At the RPA@PBEsol//r²SCAN+rVV10 level, HfCl₄ precursor or reactant on an unpassivated monoclinic ZrO₂(1̄11) surface (not dissociated, surface concentration 0.75E14 cm-2) (remark: not checked against measurements; partly dissociated, with a bond stretched by over 18%) shows an adsorption energy (negative if bound) of -3.20 eV.
According to r²SCAN+rVV10 on rescaled rev-vdW-DF2 geometries, one N atom filling a single Ta vacancy 4.0 Å beneath the Al-terminated (110) facet of Al₃Ta (structural relaxation displaces nitrogen from the site) (remark: the same calculation in rev-vdW-DF2 missed its lab check on pure metals) has a substitution energy (N taken from gaseous NH3 minus 3/2 H2, Ta returned to solid Ta) of 2.44 eV.